Computed values

r2SCAN gives B bound to the Si vacancy in dinickel silicide (space group Pnma) (nearest neighbors of B: 9 Ni) a vibrational energy ħω of B in the fixed host (lowest of three modes) of 33 meV, a vibrational energy ħω of B in the fixed host (middle of three modes) of 45 meV and a vibrational energy ħω of B in the fixed host (highest of three modes) of 55 meV.